{"compound": "ScPt7P2", "space_group": "I4/mmm", "method": "r2SCAN", "DOS(E_F) [per eV per atom]": 0.25}
{"compound": "Ca3Au4Sn2", "space_group": "C2/m", "method": "r2SCAN", "DOS(E_F) [per eV per atom]": 0.39}
{"compound": "ordered Hf1.5Ti0.5Cu", "space_group": "P4mm", "method": "r2SCAN", "DOS(E_F) [per eV per atom]": 0.49}
{"compound": "K3CaCe2S6", "space_group": "C2/m", "method": "r2SCAN+rVV10", "DOS(E_F) [per eV per atom]": 0.89}
{"compound": "MgAuGa2", "space_group": "Cmcm", "method": "r2SCAN", "DOS(E_F) [per eV per atom]": 0.28}
{"compound": "Ti2MnIr2AgAl2", "space_group": "P-4m2", "method": "r2SCAN", "DOS(E_F) [per eV per atom]": 0.28}
{"compound": "Y3Pd2Zn", "space_group": "P4/mmm", "method": "r2SCAN", "DOS(E_F) [per eV per atom]": 0.62}
{"compound": "UCu5Sn", "space_group": "P63/mmc", "method": "r2SCAN", "DOS(E_F) [per eV per atom]": 0.47}
{"compound": "Ni3Se8", "space_group": "R-3", "method": "r2SCAN", "DOS(E_F) [per eV per atom]": 0.38}
{"compound": "Cr6RuIr5", "space_group": "Immm", "method": "r2SCAN", "DOS(E_F) [per eV per atom]": 1.29}
{"compound": "CaCo2ZnGe2", "space_group": "P-3m1", "method": "r2SCAN", "DOS(E_F) [per eV per atom]": 0.36}
{"compound": "La2MgAg2", "space_group": "P4/mbm", "method": "r2SCAN", "DOS(E_F) [per eV per atom]": 1.01}
{"compound": "NiCuZn4", "space_group": "C2/m", "method": "r2SCAN", "DOS(E_F) [per eV per atom]": 0.27}
{"compound": "Ca3GaP", "space_group": "Pnma", "method": "r2SCAN+rVV10", "DOS(E_F) [per eV per atom]": 0.31}
{"compound": "Ti5NbGa4", "space_group": "P4/mmm", "method": "r2SCAN", "DOS(E_F) [per eV per atom]": 0.56}
{"compound": "YRh2In", "space_group": "Fm-3m", "method": "r2SCAN", "DOS(E_F) [per eV per atom]": 0.25}
{"compound": "Zr12Co5Bi", "space_group": "Immm", "method": "r2SCAN", "DOS(E_F) [per eV per atom]": 0.73}
{"compound": "LaCuAl6", "space_group": "P4/mmm", "method": "r2SCAN", "DOS(E_F) [per eV per atom]": 0.25}
{"compound": "ordered Zr0.5Ti0.5Co", "space_group": "Cmcm", "method": "r2SCAN", "DOS(E_F) [per eV per atom]": 0.54}
{"compound": "NiCrTiS4", "space_group": "Imma", "method": "r2SCAN", "DOS(E_F) [per eV per atom]": 0.12}
{"compound": "MgSn2", "space_group": "R-3m", "method": "r2SCAN", "DOS(E_F) [per eV per atom]": 0.30}
{"compound": "CsIn2Bi2", "space_group": "I4/mmm", "method": "r2SCAN+rVV10", "DOS(E_F) [per eV per atom]": 0.17}
{"compound": "Y2Co5Ni12", "space_group": "R-3m", "method": "r2SCAN", "DOS(E_F) [per eV per atom]": 0.85}
{"compound": "LaScAu2", "space_group": "P4/mmm", "method": "r2SCAN", "DOS(E_F) [per eV per atom]": 0.66}
{"compound": "Sb16Se3", "space_group": "R-3m", "method": "r2SCAN+rVV10", "DOS(E_F) [per eV per atom]": 0.10}
{"compound": "La5Bi4As", "space_group": "I4/mmm", "method": "r2SCAN+rVV10", "DOS(E_F) [per eV per atom]": 0.081}
{"compound": "KCuMnSe3", "space_group": "P21/m", "method": "r2SCAN", "DOS(E_F) [per eV per atom]": 0.39}
{"compound": "Y2NiPdC", "space_group": "P4/mmm", "method": "r2SCAN", "DOS(E_F) [per eV per atom]": 0.45}
{"compound": "Zr2Ni2Ga", "space_group": "P4/mbm", "method": "r2SCAN", "DOS(E_F) [per eV per atom]": 0.58}
{"compound": "MnPdP", "space_group": "P-62m", "method": "r2SCAN", "DOS(E_F) [per eV per atom]": 0.41}
{"compound": "Mg2Pt3Zn", "space_group": "Cmmm", "method": "r2SCAN", "DOS(E_F) [per eV per atom]": 0.21}
{"compound": "TaTe3", "space_group": "Cmcm", "method": "r2SCAN+rVV10", "DOS(E_F) [per eV per atom]": 0.43}